{"formula": "V4CN2", "sg": "Cmmm", "xc": "DFT (r2SCAN)", "maximum local magnetic moment [μ_B]": 0.53, "μ_0M_s [T]": 0.00, "unsigned degree of spin polarisation at E_F [%]": 0.00, "energy by which FM order is favored over the best competing order [meV per magnetic atom]": -11}
{"formula": "NaFePO4", "sg": "Pna21", "xc": "r2SCAN+U", "maximum local magnetic moment [μ_B]": 3.35, "μ_0M_s [T]": 0.00, "energy by which FM order is favored over the best competing order [meV per magnetic atom]": -2}
{"formula": "MnPdO4", "sg": "P2_12_12", "xc": "r2SCAN+U", "maximum local magnetic moment [μ_B]": 2.56, "μ_0M_s [T]": 0.00, "energy by which FM order is favored over the best competing order [meV per magnetic atom]": -16.5}
{"formula": "V3O8", "sg": "Cmmm", "xc": "DFT (r2SCAN)", "remark": "the magnetic order is undecided", "maximum local magnetic moment [μ_B]": 0.26, "μ_0M_s [T]": 0.09, "unsigned degree of spin polarisation at E_F [%]": 93, "energy by which FM order is favored over the best competing order [meV per magnetic atom]": 0.0}